[r2SCAN+D3(BJ)] Ag2Na3F4Br [Cm, #8] (remark: doubtful: the cell and its end members may not have kept one structure): mixing enthalpy with respect to I4/m Ag5F4Br and I4/m Na5F4Br = 15.21 meV per atom